Computed values

[r²SCAN+rVV10] a shorted capacitor of polar (Pca21) ZrO2 (111) between Ru(0001) electrodes, 6 cation planes thick, hcp Ru strained to fit the film, abrupt single-domain model, polarization counted from cubic fluorite, with 1/2 O removed and 1/2 F added for each outermost cation at its top interface, polarized away from the top interface, at the interface that the polarization points away from (remark: not checked against measurements): d_int (last cation plane of the film to first plane of the electrode) = 2.93 Å, buckling of the first electrode layer = 0.17 Å, areal charge density σ of the nearer electrode half from Bader analysis = -0.28 e/nm², mean Bader charge q_Bader of the film's outermost F = -0.80 e, mean Bader charge q_Bader of the film's outermost O = -1.27 e, height of the film's outermost F atom relative to its last cation plane = 0.97 Å
[r²SCAN+rVV10] zero-bias MIM junction of FE HfO2(001) (Pca2_1) with W(110) on both sides, 10 cation planes thick, bcc W strained to fit the film, abrupt single-domain model, polarization counted from cubic fluorite, at the interface that the polarization points away from (remark: not checked against measurements): d_int (last cation plane of the film to first plane of the electrode) = 2.79 Å, buckling of the first electrode layer = 0.24 Å, areal charge density σ of the nearer electrode half from Bader analysis = 3.22 e/nm², mean Bader charge q_Bader of the film's outermost O = -1.25 e, height of the film's outermost O atom relative to its last cation plane = 1.48 Å